Simulation summary

Compound & Symmetry & System & Method & Remark & Calculated bandgap [eV] & experiment \\
\hline
NbPd2 & Immm & uniaxial strain ∥ [100]: +1% & HSE06 & - & 0.00 & - \\
TiMoNiSi3 & Amm2 & - & r²SCAN & - & 0.00 & - \\
F6InTl & R-3 & - & RS-DDH & - & 6.48 & - \\
ordered AlP0.5As0.5 & Pmn21 & uniaxially strained by +2.4% along [010], zero transverse strain & DD-r2SCANH & - & 2.38 & - \\
O12Pb2W2Y2Zn & R-3 & - & HSE06 & - & 3.79 & - \\
GeMgS2 & P4/mmm & - & WC & - & 0.00 & - \\
C8H6CrO4 & P-1 & - & evGW0@r2SCAN & - & 4.95 & - \\
FPbSbZn & P4/nmm & - & HSE03 & - & 0.00 & - \\
Zn2OSe & P4/nmm & - & HSE06 & - & 1.21 & - \\
C10H10FeN4O10 & P-1 & - & B3LYP & - & 2.74 & - \\
orthorhombic perovskite strontium molybdate(IV) & Imma & strained +4.5% in shear between [100] and [001] & r²SCAN & - & 0.00 & - \\
KLiO2Zn & C2/m & - & HSE06 & - & 3.95 & - \\
C7Ge8Si & P3m1 & - & rev-vdW-DF2 & - & 0.00 & - \\
Ga4H4Li3Rb & Pm & - & LDA & doubtful: the gap is so narrow that the bands may be crossed or inverted & 0.04 & - \\
Ge2Se5Sn4Te & P3m1 & strained +4.5% in shear between [1-100] and [11-20] & HSE06 & - & 0.17 & - \\
Al4Rh3 & R-3m & - & PBEsol & - & 0.00 & - \\
aluminum nitride (AlN) & Fm-3m & uniaxial strain ∥ [110]: -3% & HSE12 & - & 6.47 & unstrained AlN (phase not stated): band gap = 6.2 eV (extrapolated to 0 K, Varshni fit) \\
GaHf4O8 & F-43m & (001) in-plane biaxial strain of -0.5% & HSE06 & - & 0.00 & - \\
HgLi2MgN2 & R3m & - & HSE06 & - & 0.46 & - \\
beta-acetonitrile (methyl cyanide) & - & at a pressure of 1 GPa & GW (G0W0 from PBEsol) & - & 10.14 & - \\
CH2P4 & P1 & - & rSCAN & - & 1.85 & - \\
GaIn7S4Se4 & P3m1 & at a pressure of 2 GPa & evGW0@PBEsol & - & 1.30 & - \\
Fe2Ta3W & P4/mmm & - & TM & - & 0.00 & - \\
ordered Zr0.75Ti0.25Se2 & Cmmm & uniaxial strain ∥ [010]: +3% & PBEsol & - & 0.00 & - \\
C16H11ITe & P1 & - & HSE06+D3 & - & 1.18 & - \\
potassium tantalum oxide (KTaO3) & Pm-3m & (110) in-plane biaxial strain of +1% & HSE06 & - & 3.43 & unstrained KTaO3 (perovskite, Pm-3m): band gap = 3.5 eV (approximate) \\
F3Ge3O4Sb & P1 & - & HSE06 & - & 3.25 & - \\
cubic SrSnO3 & Pm-3m & -1.5% biaxial strain in the (111) plane & HSE03 & - & 3.12 & unstrained SrSnO3 (perovskite, Pnma): optical gap = 4.06 eV \\
Ge3Ni2PdPtSi & Pm & - & rSCAN & - & 0.00 & - \\
CdSeTe3Zn3 & Amm2 & - & r²SCAN & - & 0.72 & - \\
CCl6TeZn6 & P4/mmm & - & HSE12s & - & 0.00 & - \\
GaLiRhZn & Pm & uniaxial strain ∥ [001]: +2.25% & r²SCAN & - & 0.00 & - \\